Calculated properties

| Compound | Space group | Case | Method | Remark | Result |
|---|---|---|---|---|---|
| triclinic In6N2PAs3 | P1 | point defect V(N)× (site 2 of 2), calculated in a cell of 24 atoms | r2SCAN-L | - | calculated electronic gap between occupied and empty levels 0.000 eV |
| Al8PAs7 | R3 | Si substituting for P, 1 in 4 | vdW-DF2 | doubtful | net spin magnetic moment per cell 0.250 μ_B; maximum atom-resolved spin moment 0.069 μ_B |
| KMnCl3 | P4/mbm | (100) surface, 3.4 Å film | DFT-PBEsol | not the ground state | net magnetization 1.00 μB per atom |
| tetragonal Bi2CuU | P4/nmm | (100) slab, 4.5 Å thick layer | DFT (r2SCAN) | not the ground state | net magnetization 0.75 μB per atom |
| orthorhombic AuLaSrSTe2 | Cmcm | point defect V(Au)×, relative to the pure elements, supercell of 36 atoms | hybrid DFT (HSE06) | doubtful: it includes the strain energy of another functional's geometry | formation energy E_f 0.83 eV |
| monoclinic Rb2Se2O7 | C2/c | point defect N(O) (site 1 of 4), site fraction 1/28 | r2SCAN+rVV10 | - | net spin magnetic moment per cell 1 μ_B; maximum atom-resolved spin moment 0.691 μ_B |
| rhombohedral ZnK2Cs2Sb2 | R-3m | - | TPSSh | - | V/N 48.2 Å³ per atom |
| CoPtCu4 | P-3m1 | (10-10) surface, 6.7 Å film | hybrid DFT (HSE06) | - | calculated E_g 0.00 eV |
| Au6Ag5Ge | Immm | (001) surface, 18.3 Å film | SG4 | - | density of electronic states g(E) within roughly 0.2 eV on either side of the Fermi level 0.305 states/eV per atom |
| triclinic Ta3Li3O8N | P-1 | near configuration | hybrid DFT (HSE06) | - | shortest N···N pair distance d_min 1.581 Å |
| cubic Pd7Te | Fm-3m | - | SevenNet-l3i5 (machine-learned potential) | - | formation energy per atom -0.15 eV atom⁻¹ |
| AlB2-type Zn2Sc | - | - | DFT-PBEsol | - | softest optical mode frequency at q = 0 (negative if unstable) 115.5 cm^-1 |
| tetragonal VAg2KO4 | I-42m | - | hybrid DFT (HSE06) | - | V/N 15.8 Å³ per atom |
| tetragonal FeTa4P | P4/mcc | - | hybrid DFT (HSE06) | - | density of electronic states g(E) within roughly 0.4 eV on either side of the Fermi level 0.542 states/eV per atom |
| Ga5N4P | R3m | neutral Ga interstitial, 30-atom cell | mTASK | - | density of electronic states g(E) within roughly 0.4 eV on either side of the Fermi level 0.093 states/eV per atom |
| orthorhombic Co3Al2NiPt4 | Amm2 | - | DFT (LDA) | - | net magnetization 0.52 μB per atom |
| hexagonal ZrP | - | point defect S(P) (site 1 of 2), site fraction 1/16 | WC | - | density of electronic states g(E) within roughly 0.4 eV on either side of the Fermi level 0.323 states/eV per atom |
| tetragonal GaZn3Pt4Ca2 | P-4m2 | point defect V(Pt)× (site 2 of 3), relative to the pure elements, supercell of 30 atoms | DFT-PBEsol | - | formation energy E_f 1.61 eV |
| PdIn2 | Fm-3m | (111) surface, 14.7 Å film | TM | - | calculated E_g 0.00 eV |
| monoclinic Ti3ZrB2 | Cm | - | rSCAN | - | density of electronic states g(E) within roughly 0.4 eV on either side of the Fermi level 0.779 states/eV per atom |
| Cd2SeTe | P4/nmm | (100) surface, 8.3 Å film | PET-OMat-S (machine-learned potential) | - | surface energy per unit area -0.03 J/m2 |
| Sc2IrAg | P4/mmm | Pb substituting for Ag, 1 in 8 | SOGGA | - | density of electronic states g(E) within roughly 0.4 eV on either side of the Fermi level 0.613 states/eV per atom |
| Zn4S3Te | P-4m2 | - | DD-RSH-CAM | - | calculated maximum bandgap in the neighbourhood of the Fermi energy 2.462 eV; calculated electronic gap between occupied and empty levels 2.462 eV |
| trigonal MoNb2ZrN4 | P3m1 | (11-20) slab, 7.5 Å thick layer | DFT-PBEsol | - | calculated E_g 0.00 eV |
| β-GaSe | - | point defect Ir(Ga), site fraction 1/16 | BEEF-vdW | doubtful: it includes the strain energy of another functional's geometry | substitution energy 2.49 eV |
| tetragonal ZnLiKTe2 | I-4m2 | point defect V(K)×, relative to the pure elements, supercell of 25 atoms | r2SCAN+D3(BJ) | - | formation energy E_f 3.29 eV |
| VSn3S6Se2 | Cm | neutral Cu interstitial, 24-atom cell | DFT-PBEsol | - | density of electronic states g(E) within roughly 0.4 eV on either side of the Fermi level 0.390 states/eV per atom; spin polarization near E_F 50.27 %; net spin magnetic moment per cell 2.958 μ_B; maximum atom-resolved spin moment 1.131 μ_B |
| Zr2Ir2FeCo | C2/m | - | mBEEF | - | calculated E_g 0.00 eV |
| monoclinic AlGa7N5As3 | Cm | point defect V(As)× (site 3 of 3), relative to the pure elements, supercell of 32 atoms | hybrid DFT (HSE06) | doubtful: it includes the strain energy of another functional's geometry | formation energy E_f -0.16 eV |
| tetragonal Li2TeO4 | P4_122 | - | SOGGA | - | relative permittivity ε_r (electronic contribution, averaged over directions) 3.430; isotropically averaged refractive index n(λ → ∞) 1.852; n_e − n_o 0.037 |
| triclinic Al4Ga4NP7 | P1 | point defect Zn(Ga) (site 1 of 4), site fraction 1/8 | DFT (r2SCAN) | - | lattice parameter a 3.770 Å; lattice parameter b 6.531 Å; c-axis lattice parameter 12.58 Å; average distance from the dopant site to its 4 nearest neighbors 2.339 Å; lattice volume change on a per-atom basis -0.191 % |
| cubic TaScCaBaO6 | F-43m | - | DFT (r2SCAN) | - | formation energy per atom -3.45 eV atom⁻¹ |